Relaxed structures from a DFT study of these cases:
- an N dangling bond (backed by two Ga and one Al) with Se in place of the N near the interface of Si3N4 on the polar faces of Al0.25Ga0.75N
- an N dangling bond (backed by two Ga and one Al) near the interface of Si3N4 on the polar faces of Al0.25Ga0.75N

They can include metastable forms and reference structures, such as a clean host or a free molecule. Learned potentials proposed many of the starting structures, and made any amorphous part.

A periodic cell (Al20Ga55H20N145SeSi50), relaxed in HSE06:
291
Lattice="11.4786 0 0 -0.4415 11.4701 0 -0.3003 -0.2072 23.7841" pbc="T T T"
H 7.34 10.361 0.017
Se 5.23 8.053 0.23
N 10.202 1.214 0.472
N 0.049 6.626 0.535
N 9.178 4.403 0.673
N 6.998 1.966 0.799
N 3.824 2.721 0.825
N 0.735 3.514 0.834
N 6.107 4.966 0.76
N 10.547 9.689 0.836
N 4.286 11.136 0.767
N 8.366 7.351 0.931
N 2.053 8.911 0.861
N 1.623 0.425 0.966
N 3.05 5.753 0.989
N 7.507 10.467 1.005
Ga 8.744 2.497 1.238
Ga 10.179 7.855 1.344
Al 9.269 10.999 1.329
Ga 6.535 0.27 1.424
Ga 3.347 0.919 1.434
Al 0.392 1.685 1.36
Ga 5.688 3.154 1.398
Ga 10.949 4.872 1.393
Ga 7.838 5.563 1.444
Ga 1.786 7.046 1.385
Al 0.804 10.206 1.435
Ga 2.539 4.051 1.477
Al 4.729 6.108 1.47
Ga 7.102 8.669 1.526
Ga 3.804 9.421 1.501
N 9.229 10.94 3.246
N 0.35 1.757 3.279
N 8.789 2.513 3.253
N 10.962 4.845 3.309
N 10.108 7.842 3.304
N 0.853 10.08 3.34
N 6.523 0.2 3.372
N 3.487 0.955 3.385
N 5.657 3.311 3.359
N 2.566 4.038 3.422
N 7.824 5.541 3.368
N 4.822 6.305 3.365
N 1.73 7.111 3.38
N 6.954 8.611 3.426
N 3.885 9.326 3.413
Ga 1.681 0.45 3.922
Ga 6.998 2.008 3.929
Al 3.029 5.818 3.922
Ga 10.542 9.648 3.943
Ga 10.093 1.244 3.951
Ga 3.901 2.748 4
Ga 0.792 3.516 3.978
Ga 9.202 4.282 3.952
Al 6.093 5.042 3.98
Ga -0.035 6.603 4.001
Ga 8.333 7.335 3.974
Al 5.213 8.073 3.973
Al 2.127 8.852 4.003
Ga 7.451 10.436 3.97
Ga 4.341 11.148 4.038
N 2.996 5.838 5.848
N 1.691 0.459 5.896
N 10.094 1.225 5.901
N 6.987 1.954 5.902
N 3.894 2.745 5.938
N 0.77 3.54 5.929
N 9.25 4.297 5.902
N 6.106 5.037 5.861
N -0.034 6.554 5.948
N 8.332 7.357 5.909
N 5.19 8.124 5.864
N 2.161 8.849 5.901
N 10.533 9.648 5.891
N 7.42 10.45 5.919
N 4.366 11.126 5.986
Al 6.546 0.209 6.532
Ga 8.759 2.496 6.517
Ga 5.667 3.253 6.537
Ga 2.567 4.047 6.526
Al 10.979 4.798 6.53
Ga 7.872 5.555 6.498
Ga 4.772 6.319 6.507
Al 1.72 7.09 6.493
Ga 10.109 7.87 6.536
Ga 6.969 8.638 6.498
Al 3.896 9.358 6.516
Ga 9.207 10.913 6.547
Ga 3.45 0.96 6.569
Ga 0.382 1.734 6.564
Ga 0.83 10.144 6.552
N 6.536 0.212 8.435
N 10.989 4.787 8.424
N 7.826 5.55 8.432
N 1.725 7.091 8.381
N 6.942 8.621 8.443
N 3.923 9.323 8.407
N 3.422 0.996 8.528
N 0.415 1.696 8.532
N 8.755 2.499 8.457
N 5.63 3.28 8.492
N 2.609 4.004 8.485
N 4.826 6.313 8.468
N 10.103 7.907 8.476
N 0.845 10.187 8.523
N 9.209 10.911 8.497
Ga 9.196 4.307 9.032
Al 6.105 5.03 9.05
Ga -0.04 6.599 9.027
Ga 8.311 7.356 9.016
Al 5.221 8.085 9.028
Ga 10.085 1.232 9.111
Ga 6.979 1.995 9.093
Al 3.896 2.754 9.104
Ga 0.842 3.512 9.134
Ga 3.021 5.812 9.089
Ga 2.154 8.853 9.108
Ga 7.424 10.403 9.085
Ga 4.31 11.127 9.063
Al 1.716 0.449 9.171
Ga 10.558 9.69 9.192
N 6.126 4.998 10.943
N -0.019 6.639 10.949
N 8.34 7.377 10.923
N 5.21 8.081 10.914
N 3.901 2.762 11.002
N 9.193 4.311 10.954
N 2.964 5.839 11.035
N 7.429 10.407 11.047
N 4.264 11.042 11.003
N 1.685 0.448 11.091
N 10.066 1.292 11.053
N 7.036 1.978 11.062
N 0.818 3.494 11.129
N 2.177 8.803 11.075
N 10.555 9.751 11.21
Ga 10.966 4.863 11.528
Ga 6.463 0.164 11.591
Al 0.351 1.705 11.648
Al 8.785 2.576 11.578
Ga 5.667 3.226 11.629
Ga 7.859 5.617 11.582
Ga 4.781 6.268 11.556
Ga 10.096 7.896 11.602
Ga 6.981 8.591 11.564
Al 3.925 9.26 11.601
Ga 3.474 0.962 11.704
Al 1.668 7.069 11.675
Ga 2.603 4.055 11.781
Ga 9.129 11.024 11.755
Ga 0.941 10.113 11.867
H 0.233 1.506 13.225
H 3.708 1.117 13.286
N 6.096 0.025 13.423
N 8.943 2.945 13.383
N 6.976 8.272 13.449
N 10.795 5.197 13.454
N 8.076 5.765 13.496
N 5.009 6.101 13.452
N 1.387 7.155 13.546
N 9.986 7.809 13.494
N 4.054 8.685 13.552
N 5.571 3.138 13.731
N 2.948 4.281 13.656
N 9.021 0.003 13.806
N 1.571 9.83 13.812
H 6.541 3.393 13.944
H -0.019 4.533 13.877
Si 9.152 4.564 13.93
H 4.26 9.617 13.944
Si 8.391 7.407 14.006
Si 5.485 7.611 14.04
Si -0.22 6.839 14.114
Si 4.548 4.652 14.213
H 0.452 2.65 14.306
Si 2.379 8.345 14.313
H 9.318 10.981 14.359
Si 5.611 1.354 14.454
Si 6.956 11.195 14.486
Si 8.844 1.726 14.567
N 0.556 3.391 15.008
N 7.264 1.39 15.148
Si 2.174 3.91 15.123
Si 0.9 10.606 15.107
N 1.529 0.807 15.373
N 10.676 10.655 15.528
N 9.205 4.317 15.597
N 3.37 2.749 15.701
N 8.46 7.854 15.712
N 4.66 0.478 15.766
N 10.104 1.841 15.764
N 5.686 7.656 15.75
N 6.585 10.18 15.781
N 4.697 4.843 15.943
N -0.391 6.792 15.866
Si 10.619 3.462 16.025
N 2.806 8.049 16.003
Si -0.093 0.812 16.132
Si 3.025 1.188 16.138
H 9.04 5.106 16.205
N 1.942 5.26 16.249
Si 7.032 8.591 16.287
Si 9.802 7.586 16.748
Si 4.371 7.935 16.744
N 1.284 10.026 16.745
Si 4.529 3.353 16.837
Si 5.269 10.87 16.771
H 6.412 2.067 16.911
Si 0.489 5.756 17.005
Si 3.436 5.405 17.052
Si -0.366 10.203 17.147
Si 2.509 9.166 17.444
N 4.241 9.582 17.37
N 11.068 4.22 17.465
N 5.687 2.368 17.566
H 6.811 6.06 17.7
N 2.583 1.37 17.78
N 10.299 8.919 17.786
N -0.143 0.319 17.855
N 9.401 6.437 17.944
N 4.05 6.712 17.95
N 6.847 0.127 18.019
N 7.082 8.774 18
N 3.491 4.016 18.053
H 2.03 0.632 18.186
N 0.604 6.753 18.439
H 8.752 2.151 18.517
Si 7.931 6.001 18.654
Si 7.37 10.368 18.72
Si 2.667 2.743 18.788
Si 10.066 3.899 18.904
Si 5.904 1.286 18.991
N 9.655 2.217 18.975
N 8.359 4.435 19.193
Si 10.569 6.523 19.228
N 2.11 8.852 19.181
Si 10.367 0.691 19.271
N 8.979 10.68 19.347
Si 10.11 9.306 19.486
Si 6.502 8.135 19.567
Si 4.279 6.29 19.671
N 4.971 -0.048 19.78
N 1.297 3.042 19.82
Si 1.605 7.273 19.785
N 10.933 4.988 19.933
N 3.806 2.308 19.97
N 5.43 4.907 20.011
N 2.566 5.869 20.125
N 7.499 6.872 20.103
N 4.896 7.94 20.116
N 6.393 2.483 20.207
N 9.898 7.784 20.17
N 6.643 9.765 20.159
N 2.135 0.33 20.346
Si 7.112 4.044 20.283
N -0.023 9.897 20.435
Si 1.723 10.074 20.417
Si 1.127 4.669 20.467
Si 3.769 0.743 20.638
Si 4.894 3.374 20.595
Si 4.792 9.774 20.641
Si 1.13 1.61 20.898
N 10.994 0.943 20.992
H -0.38 10.709 20.951
Si 8.69 7.391 21.32
H 0.151 8.229 21.347
N 0.697 7.369 21.399
N 3.151 9.914 21.506
Si 7.267 10.121 21.753
N 8.388 0.299 22.004
N 7.373 4.275 22.023
N 0.775 4.835 22.183
N 9.543 6.036 22.213
N 8.203 8.768 22.169
N 5.547 10.25 22.218
H 7.579 0.847 22.311
N 4.056 0.957 22.315
N 4.514 3.636 22.256
H 5.546 6.068 22.337
Si 9.821 1.265 22.367
N 1.666 2.305 22.39
N 10.122 3.039 22.377
Si -0.167 6.244 22.491
Si 8.969 4.401 22.681
Si 5.795 4.699 22.784
Si 4.055 10.858 22.795
Si 3.416 2.422 22.884
Si 0.37 3.354 22.892
H 1.844 8.692 23.627
H 10.193 9.462 23.598
H 8 7.293 23.706

A periodic cell (Al20Ga55H20N145SeSi50), relaxed in HSE06:
291
Lattice="11.4786 0 0 -0.4415 11.4701 0 -0.3003 -0.2072 23.7841" pbc="T T T"
H 7.229 10.393 0.021
Se 5.217 8.057 0.238
N 10.201 1.215 0.467
N 0.048 6.627 0.523
N 9.174 4.407 0.676
N 6.997 1.961 0.792
N 3.826 2.721 0.828
N 0.734 3.514 0.836
N 6.107 4.97 0.761
N 10.546 9.694 0.839
N 4.282 11.136 0.774
N 8.366 7.375 0.907
N 2.045 8.915 0.873
N 1.621 0.424 0.968
N 3.045 5.755 0.99
N 7.497 10.46 0.992
Ga 8.734 2.516 1.25
Ga 10.12 7.838 1.332
Al 9.26 10.999 1.326
Ga 6.533 0.273 1.446
Ga 3.342 0.921 1.444
Al 0.392 1.686 1.365
Ga 5.697 3.163 1.402
Ga 10.943 4.88 1.394
Ga 7.854 5.649 1.416
Ga 1.779 7.048 1.389
Ga 2.539 4.054 1.482
Al 4.728 6.109 1.47
Ga 7.134 8.622 1.524
Ga 3.801 9.415 1.511
Al 0.799 10.207 1.457
N 9.222 10.941 3.241
N 0.348 1.758 3.281
N 8.787 2.514 3.256
N 10.962 4.848 3.309
N 10.125 7.851 3.319
N 6.519 0.207 3.384
N 3.484 0.958 3.391
N 5.656 3.311 3.36
N 2.564 4.038 3.426
N 7.82 5.534 3.369
N 4.82 6.307 3.367
N 1.732 7.112 3.384
N 6.942 8.623 3.438
N 3.88 9.331 3.422
N 0.854 10.088 3.355
Ga 1.679 0.454 3.932
Ga 6.997 2.013 3.938
Ga 9.195 4.291 3.948
Al 3.03 5.82 3.924
Ga 8.334 7.336 3.943
Ga 10.54 9.647 3.946
Ga 10.089 1.243 3.95
Ga 3.901 2.752 4.003
Ga 0.788 3.52 3.979
Al 6.098 5.045 3.976
Ga -0.036 6.609 4.003
Al 5.213 8.076 3.976
Al 2.125 8.854 4.01
Ga 7.446 10.432 3.971
Ga 4.337 11.149 4.045
N 1.691 0.463 5.904
N 10.093 1.226 5.902
N 6.986 1.957 5.908
N 3.893 2.747 5.942
N 0.769 3.542 5.932
N 9.251 4.297 5.903
N 6.103 5.038 5.862
N 2.995 5.839 5.852
N 8.332 7.359 5.899
N 5.186 8.125 5.87
N 2.159 8.851 5.908
N 10.531 9.654 5.897
N 7.419 10.454 5.923
N -0.033 6.554 5.954
N 4.364 11.128 5.992
Al 6.545 0.211 6.534
Ga 8.759 2.5 6.516
Ga 5.667 3.258 6.538
Ga 2.565 4.049 6.526
Al 10.978 4.8 6.53
Ga 7.873 5.56 6.489
Ga 4.772 6.32 6.507
Al 1.718 7.09 6.495
Ga 10.105 7.871 6.528
Ga 6.971 8.636 6.489
Al 3.894 9.359 6.519
Ga 9.205 10.915 6.548
Ga 3.449 0.962 6.572
Ga 0.38 1.736 6.566
Ga 0.827 10.146 6.555
N 6.535 0.213 8.439
N 10.988 4.787 8.426
N 7.825 5.551 8.43
N 1.725 7.092 8.385
N 6.942 8.622 8.441
N 3.922 9.325 8.412
N 3.421 0.998 8.533
N 0.414 1.698 8.536
N 8.755 2.5 8.459
N 5.63 3.281 8.496
N 2.609 4.005 8.487
N 4.825 6.313 8.471
N 10.102 7.908 8.474
N 0.845 10.189 8.527
N 9.208 10.913 8.5
Ga 9.194 4.309 9.029
Al 6.105 5.032 9.047
Ga -0.042 6.601 9.024
Ga 8.31 7.357 9.011
Al 5.222 8.086 9.025
Ga 10.084 1.234 9.111
Ga 6.979 1.996 9.092
Al 3.896 2.756 9.104
Ga 0.841 3.514 9.133
Ga 3.021 5.813 9.088
Ga 2.154 8.854 9.108
Ga 7.423 10.403 9.081
Ga 4.309 11.129 9.063
Al 1.715 0.451 9.172
Ga 10.556 9.689 9.188
N 6.127 4.999 10.942
N -0.02 6.64 10.95
N 8.34 7.378 10.922
N 5.211 8.082 10.915
N 3.901 2.763 11.005
N 9.193 4.311 10.954
N 2.963 5.84 11.037
N 7.429 10.407 11.047
N 4.264 11.043 11.005
N 1.687 0.451 11.097
N 10.066 1.293 11.055
N 7.036 1.977 11.064
N 0.818 3.495 11.131
N 2.177 8.804 11.077
N 10.556 9.752 11.21
Ga 10.966 4.864 11.523
Ga 6.464 0.163 11.589
Al 0.351 1.707 11.648
Al 8.784 2.576 11.577
Ga 5.668 3.227 11.625
Ga 7.859 5.617 11.579
Ga 4.781 6.269 11.554
Ga 10.095 7.897 11.6
Ga 6.982 8.592 11.562
Al 3.925 9.261 11.598
Ga 3.477 0.964 11.704
Al 1.667 7.069 11.673
Ga 9.13 11.024 11.749
Ga 2.602 4.057 11.779
Ga 0.941 10.114 11.862
H 0.232 1.511 13.227
H 3.729 1.123 13.29
N 6.096 0.018 13.423
N 8.941 2.944 13.384
N 10.794 5.197 13.453
N 8.075 5.765 13.495
N 5.01 6.1 13.452
N 1.387 7.153 13.548
N 9.985 7.81 13.494
N 6.976 8.273 13.451
N 4.054 8.683 13.553
N 5.571 3.137 13.73
N 2.948 4.28 13.657
N 9.019 0.004 13.808
N 1.572 9.828 13.813
H 6.541 3.39 13.944
H -0.019 4.533 13.873
Si 9.151 4.563 13.927
H 4.26 9.616 13.942
Si 8.391 7.406 14.004
Si 5.485 7.61 14.038
Si -0.22 6.838 14.111
Si 4.549 4.65 14.211
H 0.452 2.651 14.302
Si 2.379 8.343 14.311
Si 5.604 1.35 14.446
H 9.316 10.981 14.357
Si 6.955 11.194 14.486
Si 8.84 1.724 14.566
N 0.556 3.389 15.008
N 7.26 1.388 15.147
Si 2.174 3.908 15.122
Si 0.899 10.604 15.106
N 1.527 0.805 15.373
N 10.675 10.652 15.529
N 9.205 4.317 15.595
N 3.369 2.746 15.702
N 8.46 7.852 15.713
N 4.658 0.473 15.766
N 10.101 1.84 15.766
N 5.685 7.654 15.75
N 6.587 10.18 15.785
N 4.699 4.84 15.943
N -0.391 6.791 15.865
Si 10.619 3.461 16.021
N 2.805 8.047 16.005
Si -0.094 0.811 16.129
Si 3.024 1.184 16.136
H 9.046 5.111 16.198
N 1.943 5.259 16.251
Si 7.03 8.59 16.283
Si 9.802 7.584 16.745
Si 4.37 7.932 16.742
N 1.284 10.025 16.747
Si 4.531 3.349 16.835
Si 5.267 10.868 16.77
H 6.412 2.059 16.909
Si 0.489 5.757 17.003
Si 3.438 5.401 17.051
Si -0.365 10.202 17.146
Si 2.51 9.165 17.442
N 4.242 9.578 17.372
N 11.068 4.22 17.463
N 5.687 2.361 17.566
H 6.81 6.052 17.683
N 2.581 1.364 17.778
N 10.298 8.919 17.787
N -0.146 0.315 17.856
N 9.401 6.441 17.949
N 4.054 6.708 17.95
N 6.846 0.121 18.027
N 7.083 8.772 18.002
N 3.493 4.012 18.053
H 2.023 0.628 18.182
N 0.602 6.76 18.437
H 8.76 2.147 18.512
Si 7.928 5.984 18.637
Si 7.377 10.366 18.719
Si 2.673 2.736 18.786
Si 10.071 3.897 18.901
Si 5.897 1.284 18.993
N 9.66 2.215 18.978
N 8.361 4.428 19.19
Si 10.572 6.524 19.23
N 2.115 8.851 19.183
Si 10.374 0.693 19.276
N 8.982 10.68 19.362
Si 10.114 9.307 19.48
Si 6.5 8.131 19.559
Si 4.279 6.278 19.668
N 4.973 -0.068 19.786
N 1.308 3.036 19.824
Si 1.608 7.27 19.783
N 10.94 4.987 19.925
N 3.828 2.292 19.951
N 5.432 4.899 20.002
N 2.567 5.866 20.12
N 7.487 6.854 20.093
N 4.899 7.941 20.116
N 6.399 2.474 20.21
N 9.878 7.791 20.177
N 6.676 9.75 20.171
N 2.137 0.325 20.348
Si 7.117 4.034 20.287
N -0.024 9.89 20.439
Si 1.722 10.07 20.419
Si 1.132 4.663 20.467
Si 3.771 0.736 20.638
Si 4.898 3.368 20.597
Si 4.77 9.756 20.643
Si 1.134 1.607 20.904
H -0.379 10.711 20.946
N 10.996 0.937 20.998
Si 8.691 7.293 21.293
H 0.153 8.225 21.343
N 0.693 7.362 21.387
N 3.144 9.904 21.515
Si 7.214 10.185 21.751
N 8.384 0.306 22.021
N 7.372 4.276 22.02
N 0.781 4.83 22.178
N 9.555 6.015 22.186
N 8.142 8.727 22.171
N 5.533 10.255 22.216
N 4.053 0.955 22.313
N 4.514 3.632 22.253
H 5.535 6.065 22.327
H 7.595 0.851 22.392
Si 9.834 1.272 22.386
N 1.668 2.303 22.392
N 10.125 3.04 22.375
Si -0.155 6.238 22.497
Si 8.963 4.394 22.695
Si 5.793 4.705 22.793
Si 4.035 10.859 22.809
Si 3.419 2.422 22.892
Si 0.374 3.354 22.898
H 8.103 8.413 23.148
H 1.837 8.699 23.64
H 10.288 9.494 23.604
